compound; symmetry; case; method; average DOS within approximately ±0.4 eV of the Fermi level [states/eV per atom]
monoclinic In2Ga4PSb5; No. 6; Ge on the Sb site (Ge_Sb) (site 2 of 5), sublattice concentration 1/10; DFT (PBE); 0.155